DFT results

formula & symmetry & system & functional & result & measured \\
\hline
AlBeNaTe$_{3}$ & Cc & - & r²SCAN+rVV10 & calculated band gap 2.75 eV & - \\
HfRbAsSe & P4/nmm & - & r2SCAN & energy of formation -1.26 eV/atom & - \\
KHf2N3 & P63/mmc & - & r2SCAN & calculated least direct gap 2.83 eV & - \\
RbAl6Si2F27 & P-6m2 & - & r2SCAN & bulk modulus 39 GPa & - \\
SrZnOTe & P63mc & - & HSEsol & calculated band gap 2.85 eV & - \\
CsRbNi12In14 & P2/m & - & r²SCAN+rVV10 & elongation of the equilibrium shape 1.01; flatness of the equilibrium shape 9.03; share of the equilibrium shape on its main form of face 83 %; mean surface energy of the equilibrium shape 0.30 J/m²; sphericity of the equilibrium shape 0.46 & - \\
AgThPO & R$\bar{3}$m & - & DD-r²SCANH with spin-orbit coupling & excess of the least direct gap over the band gap by DD-r2SCANH 0.14 eV & - \\
SnBe$_{2}$SiP$_{4}$ & I$\bar{4}$ & (121) surface plane & r2SCAN & surface energy 1.13 J/m2 & - \\
Mg$_{2}$CaAsP & P2$_{1}$/c & - & r2SCAN & net moment 0.00 μB/atom & - \\
AlZrRu$_{2}$ & P4/mmm & (111) surface plane, sites: 2 & RPA, on RPBE's structures & adsorption energy of CO in the RPA -1.92 eV & - \\
Rh$_{9}$Nb$_{2}$Te$_{2}$ & I4mm & - & r2SCAN & net moment 0.00 μB/atom & - \\
Pd$_{2}$Zr$_{3}$LiN & Fd$\bar{3}$m & - & PBEsol & energy of formation -0.95 eV/atom & - \\
SnRhNb half-Heusler & - & elements: metals & r2SCAN & energy of the cheapest swap of two unlike atoms 3.37 eV & - \\
AlOsTaGe & P4/nmm & - & r2SCAN & calculated band gap 0.00 eV & - \\
Mo$_{6}$MgCl$_{14}$ & R$\bar{3}$ & - & r²SCAN+rVV10 & net moment 0.00 μB/atom & - \\
Ga$_{2}$Mo$_{3}$B$_{4}$ & Immm & - & r2SCAN & energy of formation -0.31 eV/atom & - \\
NbAlCl$_{8}$ & P4$_{1}$ & - & r²SCAN+rVV10 & bulk modulus 9 GPa & - \\
Hg2Hf2Zr2N3 & P-3m1 & (0001) surface, slab: large & the study of adsorption in BEEF-vdW (on RPBE's structures) & spread of the adsorption energy of O over BEEF-vdW's ensemble 0.22 eV & - \\
Fe2NiSi3 & Cmmm & - & r2SCAN & largest atomic moment 0.98 μB; magnetisation 0.35 T; size of the spin polarisation at Fermi level 48 %; lead of parallel spins over the best other order 17 meV per magnetic atom & - \\
Ni$_{3}$Hf & P6$_{3}$/mmc & - & r2SCAN & shear modulus 86 GPa; Young's modulus 226 GPa & - \\
AlCuNi$_{3}$Si$_{3}$ & R3 & - & r2SCAN & bulk modulus 178 GPa & - \\
CdLi$_{2}$GeO$_{4}$ & I$\bar{4}$2m & - & HSE06 & calculated least direct gap 4.08 eV & - \\
Cd$_{4}$Se$_{3}$S & Pmn2$_{1}$ & - & r2SCAN & electronic permittivity by r2SCAN 6.12 & - \\
InZnAsTe & R3m & - & r²SCANh & calculated least direct gap 1.08 eV; calculated band gap with spin-orbit coupling 0.88 eV; density 5.59 g/cm³; energy above competing phases 12 meV/atom & - \\
CuPF$_{6}$ (cuprous hexafluorophosphate) & R$\bar{3}$ & - & DD-r²SCANH with spin-orbit coupling & calculated band gap 7.52 eV & - \\
Cd2SnGeN4 & I-42m & - & r2SCAN & volume 14.2 Å³/atom & - \\
V5S8 & P2/m & - & r2SCAN & density 3.51 g/cm³; energy above competing phases 47 meV/atom; cohesive energy 4.77 eV/atom; states at Fermi level 0.38 per eV per atom & V5S8 (C2/m): density = 3.9 g/cm³ (single crystal, F2/m setting, measured density) \\
SrLi$_{2}$C$_{3}$ & I4/mmm & - & r2SCAN & bulk modulus 72 GPa & - \\
Nb$_{6}$YKCl$_{18}$ & R3 & - & r²SCAN+rVV10 & energy of formation -1.85 eV/atom & - \\
MgBaH$_{3}$Br & Pnma & (001) surface plane & r2SCAN & ionization energy 5.61 eV & - \\
Zn11Se10Cl2 & P-4m2 & (001) surface & r²SCAN+rVV10 & semilocal ionisation energy 6.58 eV; semilocal electron affinity 4.59 eV & - \\
In6Sb2As3P & P1 & - & r²SCAN+rVV10 & shear modulus 27 GPa; Young's modulus 69 GPa & - \\